According to LAK on r²SCAN geometries, an O atom (bonded to 2 In, 1 Ga and 1 Zn at 1.92 to 2.16 Å) in low-density a-InGaZnO<sub>4</sub> model with ρ = 4.75 g·cm⁻³ (no defects, quench #5) (remark: such values missed their lab check; a learned potential made the glass) has an electric quadrupole coupling constant C_Q of the O-17 nucleus of -1.75 MHz.